| crystal | space group | functional | remark | energy relative to the Pca21 phase [meV/atom] |
|---|---|---|---|---|
| rutile HfO2 | P42/mnm | PET-OMat-S (machine-learned potential) | - | -7.07 |
| rutile-type ZrO2 | - | DFT-LDA | doubtful: it includes the strain energy of another functional's geometry | 80.27 |